First-principles data

the Pt(111)/wz-AlN(0001)/Pt(111) heterostructure under short-circuit conditions (8 cation planes thick, fcc Pt strained to fit the film, single domain, with 1/3 O added for each outermost cation at its top interface) was studied in PBEsol with a finer k-mesh on r²SCAN+rVV10 geometries (remark: not checked against measurements; an electrode reconstructed; an interface reacted), where its ΔE (P_up state minus P_down state) equals 0.49 J/m^2.